Calculated properties

## β-Ca2SiO4 (#14)
DFT (r2SCAN) results
proportion of the positive part of the thermal expansion coefficient α at room temperature cancelled by phonons with Grüneisen parameter γ < 0, from the r2SCAN functional: 0.00 %
orientationally averaged coefficient of linear thermal expansion αL at room temperature from fully quasiharmonic r²SCAN calculations: 13.0 ×10⁻⁶ K⁻¹
absolute deviation from 5 × 10⁻⁶/K of the average CLTE between 300 and 1000 K, calculated with r²SCAN: 8.59 ×10⁻⁶ K⁻¹
expt.: linear thermal expansion coefficient 14.36 10⁻⁶/K (β, 298 to 1273 K)

## Sc2Al (P63/mmc)
DFT (r2SCAN) results
proportion of the positive part of the thermal expansion coefficient α at room temperature cancelled by phonons with Grüneisen parameter γ < 0, from the r2SCAN functional: 0.00 %
orientationally averaged coefficient of linear thermal expansion αL at room temperature from fully quasiharmonic r²SCAN calculations: 11.1 ×10⁻⁶ K⁻¹

## tetragonal Ba2HfO4 (#139)
DFT (r2SCAN) results
proportion of the positive part of the thermal expansion coefficient α at room temperature cancelled by phonons with Grüneisen parameter γ < 0, from the r2SCAN functional: 0.00 %
orientationally averaged coefficient of linear thermal expansion αL at room temperature from fully quasiharmonic r²SCAN calculations: 9.9 ×10⁻⁶ K⁻¹
largest principal thermal expansion coefficient at room temperature calculated with r2SCAN: 12.1 ×10⁻⁶ K⁻¹
minimum principal CTE α_min at room temperature (r2SCAN): 8.0 ×10⁻⁶ K⁻¹
thermal expansion coefficient along the axis of lowest expansion at room temperature calculated with r2SCAN: 8.0 ×10⁻⁶ K⁻¹
spread in linear thermal expansivity among the three axes at room temperature calculated with r2SCAN: 4.08 ×10⁻⁶ K⁻¹

## cubic TiNiSb (#216)
DFT (r2SCAN) results
proportion of the positive part of the thermal expansion coefficient α at room temperature cancelled by phonons with Grüneisen parameter γ < 0, from the r2SCAN functional: 0.00 %
orientationally averaged coefficient of linear thermal expansion αL at room temperature from fully quasiharmonic r²SCAN calculations: 11.3 ×10⁻⁶ K⁻¹

## trigonal RuIr2 (#164)
DFT (r2SCAN) results
proportion of the positive part of the thermal expansion coefficient α at room temperature cancelled by phonons with Grüneisen parameter γ < 0, from the r2SCAN functional: 0.00 %
orientationally averaged coefficient of linear thermal expansion αL at room temperature from fully quasiharmonic r²SCAN calculations: 7.0 ×10⁻⁶ K⁻¹

## Nb10C7 (C2/m)
DFT (r2SCAN) results
proportion of the positive part of the thermal expansion coefficient α at room temperature cancelled by phonons with Grüneisen parameter γ < 0, from the r2SCAN functional: 0.00 %
orientationally averaged coefficient of linear thermal expansion αL at room temperature from fully quasiharmonic r²SCAN calculations: 4.9 ×10⁻⁶ K⁻¹

## orthorhombic Mg2Co5B4 (#69)
DFT (r2SCAN) results
proportion of the positive part of the thermal expansion coefficient α at room temperature cancelled by phonons with Grüneisen parameter γ < 0, from the r2SCAN functional: 1 %
orientationally averaged coefficient of linear thermal expansion αL at room temperature from fully quasiharmonic r²SCAN calculations: 7.1 ×10⁻⁶ K⁻¹
Eα² at room temperature (Young's modulus E, mean linear CTE α from r2SCAN): 12.4 J/(m³ K²)

## tetragonal LaRu2P2 (#139)
DFT (r2SCAN) results
proportion of the positive part of the thermal expansion coefficient α at room temperature cancelled by phonons with Grüneisen parameter γ < 0, from the r2SCAN functional: 4 %
orientationally averaged coefficient of linear thermal expansion αL at room temperature from fully quasiharmonic r²SCAN calculations: 8.6 ×10⁻⁶ K⁻¹

## Cr2AlC MAX phase
DFT (r2SCAN) results
proportion of the positive part of the thermal expansion coefficient α at room temperature cancelled by phonons with Grüneisen parameter γ < 0, from the r2SCAN functional: 0.00 %
orientationally averaged coefficient of linear thermal expansion αL at room temperature from fully quasiharmonic r²SCAN calculations: 9.7 ×10⁻⁶ K⁻¹
expt.: linear thermal expansion coefficient 13.3 10⁻⁶/K (211 MAX phase, polycrystal, dilatometry)

## Sc2ZnN (Cmcm)
DFT (r2SCAN) results
proportion of the positive part of the thermal expansion coefficient α at room temperature cancelled by phonons with Grüneisen parameter γ < 0, from the r2SCAN functional: 0.00 %
orientationally averaged coefficient of linear thermal expansion αL at room temperature from fully quasiharmonic r²SCAN calculations: 10.9 ×10⁻⁶ K⁻¹

## Pm2Ag (P4/mmm)
DFT (r2SCAN) results
proportion of the positive part of the thermal expansion coefficient α at room temperature cancelled by phonons with Grüneisen parameter γ < 0, from the r2SCAN functional: 3 %
orientationally averaged coefficient of linear thermal expansion αL at room temperature from fully quasiharmonic r²SCAN calculations: 11.8 ×10⁻⁶ K⁻¹

## VFeSi2 (P21)
DFT (r2SCAN) results
proportion of the positive part of the thermal expansion coefficient α at room temperature cancelled by phonons with Grüneisen parameter γ < 0, from the r2SCAN functional: 0.00 %
orientationally averaged coefficient of linear thermal expansion αL at room temperature from fully quasiharmonic r²SCAN calculations: 10.2 ×10⁻⁶ K⁻¹

## sodalite-type Ca4Al6O13
DFT (r2SCAN) results
proportion of the positive part of the thermal expansion coefficient α at room temperature cancelled by phonons with Grüneisen parameter γ < 0, from the r2SCAN functional: 63 %
orientationally averaged coefficient of linear thermal expansion αL at room temperature from fully quasiharmonic r²SCAN calculations: 1.5 ×10⁻⁶ K⁻¹
absolute deviation from 5 × 10⁻⁶/K of the average CLTE between 300 and 1000 K, calculated with r²SCAN: 1.95 ×10⁻⁶ K⁻¹

## hexagonal Pd2Ge (P-62m)
DFT (r2SCAN) results
proportion of the positive part of the thermal expansion coefficient α at room temperature cancelled by phonons with Grüneisen parameter γ < 0, from the r2SCAN functional: 0.00 %
orientationally averaged coefficient of linear thermal expansion αL at room temperature from fully quasiharmonic r²SCAN calculations: 16.0 ×10⁻⁶ K⁻¹

## rhombohedral NdAlO3
DFT (r2SCAN) results
proportion of the positive part of the thermal expansion coefficient α at room temperature cancelled by phonons with Grüneisen parameter γ < 0, from the r2SCAN functional: 0.00 %
orientationally averaged coefficient of linear thermal expansion αL at room temperature from fully quasiharmonic r²SCAN calculations: 8.3 ×10⁻⁶ K⁻¹
absolute deviation from 5 × 10⁻⁶/K of the average CLTE between 300 and 1000 K, calculated with r²SCAN: 4.69 ×10⁻⁶ K⁻¹
expt.: linear thermal expansion coefficient 10 10⁻⁶/K (trigonal, single crystal)

## cubic PbCr4S8 (#216)
DFT (r2SCAN) results
proportion of the positive part of the thermal expansion coefficient α at room temperature cancelled by phonons with Grüneisen parameter γ < 0, from the r2SCAN functional: 2 %
orientationally averaged coefficient of linear thermal expansion αL at room temperature from fully quasiharmonic r²SCAN calculations: 9.7 ×10⁻⁶ K⁻¹